Simulation summary

Mg7Zn8AlOF31 in Cm was studied in r2SCAN+rVV10, where its formation enthalpy equals -3.2 eV atom⁻¹.

Within r²SCAN, Li4Pt7As6 in Im-3m is found to have a formation enthalpy of -0.6 eV atom⁻¹.

FeNiP in P-62m was studied in r²SCAN, where its formation enthalpy equals -0.4 eV atom⁻¹.

Ca4HfO4 in P4/nmm was studied in r²SCAN, where its formation enthalpy equals -2.8 eV atom⁻¹.

HfB4O8 in Pnma was studied in HSE06, where its formation enthalpy equals -2.7 eV atom⁻¹.

Ti9MoN10 in P4/m was studied in r²SCAN, where its formation enthalpy equals -1.8 eV atom⁻¹.

Within r²SCAN, Sc2Zr2Tl4C3 in P-3m1 is found to have a formation enthalpy of -0.6 eV atom⁻¹.

Within r²SCAN, Ba9As2Se6 in Cmcm is found to have a formation enthalpy of -2.0 eV atom⁻¹.

Within r²SCAN, LiTaO3 in P-1 is found to have a formation enthalpy of -2.9 eV atom⁻¹. Experiment gives LiTaO3 (hexagonal, R3c) a formation enthalpy of -2.9418 eV/atom (298 K).

TlIn4Al6IrO18 in P312 was studied in r2SCANh, where its formation enthalpy equals -2.4 eV atom⁻¹.

Within r2SCAN+U+rVV10, AgMnAsO4 in Pnma is found to have a formation enthalpy of -1.4 eV atom⁻¹.

KZn8GaAl10S24 in P1 was studied in HSE06, where its formation enthalpy equals -1.1 eV atom⁻¹.

CsCuZrTe3 in Cmcm was studied in r2SCAN+rVV10, where its formation enthalpy equals -1.0 eV atom⁻¹.

BeGeN2 in P-4m2 was studied in r²SCAN, where its formation enthalpy equals -0.8 eV atom⁻¹.

Within r2SCAN+U+rVV10, Cu2Si2O5 in P2/c is found to have a formation enthalpy of -2.2 eV atom⁻¹.

Ca7Mn8Si17O48 in P1 was studied in r2SCAN+U, where its formation enthalpy equals -3.0 eV atom⁻¹.

Within r2SCAN+rVV10, K3BiO3 in I-43m is found to have a formation enthalpy of -1.6 eV atom⁻¹.

HfTi2In2C2 in R-3m was studied in r²SCAN, where its formation enthalpy equals -0.7 eV atom⁻¹.

RbHf3TiN5 in P3m1 was studied in r²SCAN, where its formation enthalpy equals -1.6 eV atom⁻¹.

Within r²SCAN, Na3In2V3O12 in Ia-3d is found to have a formation enthalpy of -2.4 eV atom⁻¹.

MnScVO4 in P4122 was studied in r²SCAN, where its formation enthalpy equals -2.9 eV atom⁻¹.

Bi2MgO6 in Pbcn was studied in r²SCAN, where its formation enthalpy equals -1.4 eV atom⁻¹.

Sc5Ir2O12 in C2/m was studied in r²SCAN, where its formation enthalpy equals -2.7 eV atom⁻¹.

La3Ti4O12 in Im-3 was studied in r²SCAN, where its formation enthalpy equals -3.6 eV atom⁻¹.